DFT results

| compound | case | functional | remark | energy barrier [eV] | energy barrier of the reverse surface reaction, from adsorbed products [eV] |
|---|---|---|---|---|---|
| amorphous SiO2 with 4.1×10¹⁴ OH/cm² | reaction O-H* + O-TiBr3* → (O)2TiBr2* + HBr (later ligand exchange; following O-H* + TiBr4 → O-TiBr3* + HBr; the grafted Ti is bonded to one O and one OH of the surface), 1.45 nm² simulation cell | rev-vdW-DF2//r2SCAN+rVV10 | r2SCAN+rVV10 missed its lab check on barriers; one patch of a glass that a learned potential made | 0.58 | 0.46 |